An Al atom (bonded to 5 O at 1.82 to 1.93 Å; 6.4 Å into the amorphous Al2O3 from the interface) in a stack of Al$_2$O$_3$ on GaAs(001) (Ga-term.) was studied in HSE (remark: one small model of the interface), where its IAO-derived net atomic charge q(Al) in the ground state equals 1.33 e.